We ran r²SCAN on HSE06 geometries on a Ni atom occupying an Al lattice site in alpha-aluminum oxide (charge 0, spin 1/2, about C1 symmetry, nucleus: Ni with 6 O at 1.87 to 2.01 Å, part of the defect and with the most spin) (remark: transition-metal guests' couplings missed their lab check; much of the isotropic part may be the PAW potential's error; the orbital term is left out, and may be large) and found that its isotropic ⁶¹Ni hyperfine coupling a is 68.0 MHz.